DFT results

- 2H-AlP, under biaxial strain of -2.4% in the (112̄0) plane: GW (G₀W₀@LDA) computed direct band gap 2.998 eV; vs measured: unstrained AlP (F-43m): smallest direct gap 3.6 eV (298 K, at zone centre)